DFT (r2SCAN) run on Ag3CrO4F in #215 finished: ∂E_g/∂p = -35.3 meV/GPa, computed dE_g/d ln V = 2.71 eV, computed volume deformation potential of the minimum direct band gap = 2.68 eV, bulk modulus of elasticity = 76.6 GPa
r2SCAN+U run on ZnScMo3O8 in Cc finished: ∂E_g/∂p = -2.2 meV/GPa, computed dE_g/d ln V = 0.33 eV, computed volume deformation potential of the minimum direct band gap = 0.27 eV, logarithmic volume derivative of the magnetic moment = 0.45, bulk modulus of elasticity = 148 GPa
DFT (r2SCAN) run on double perovskite LiBa2ReO6 finished: ∂E_g/∂p = 2.5 meV/GPa, computed dE_g/d ln V = -0.24 eV, computed volume deformation potential of the minimum direct band gap = -0.28 eV, bulk modulus of elasticity = 94.4 GPa
r2SCAN+rVV10 run on zinc hypophosphite (Zn(H2PO2)2) in #51 finished: ∂E_g/∂p = -68.3 meV/GPa, computed dE_g/d ln V = 2.10 eV, computed volume deformation potential of the minimum direct band gap = 1.17 eV, bulk modulus of elasticity = 30.7 GPa
DFT (r2SCAN) run on La3Cu3As4 in I-43d finished: ∂E_g/∂p = 8.6 meV/GPa, computed dE_g/d ln V = -0.71 eV, computed volume deformation potential of the minimum direct band gap = -0.71 eV, bulk modulus of elasticity = 83.2 GPa
DFT (r2SCAN) run on BiScWO6 in P-31c finished: ∂E_g/∂p = -35.9 meV/GPa, computed dE_g/d ln V = 4.84 eV, computed volume deformation potential of the minimum direct band gap = 3.96 eV, bulk modulus of elasticity = 135 GPa
r2SCAN+rVV10 run on Pd2Se3 in Cmcm finished: ∂E_g/∂p = -26.3 meV/GPa, computed dE_g/d ln V = 0.75 eV, computed volume deformation potential of the minimum direct band gap = 2.60 eV, bulk modulus of elasticity = 28.6 GPa
r2SCAN+rVV10 run on C9H7NO4Zn in #15 finished: ∂E_g/∂p = -44.8 meV/GPa, computed dE_g/d ln V = 1.35 eV, computed volume deformation potential of the minimum direct band gap = 1.30 eV, bulk modulus of elasticity = 30.3 GPa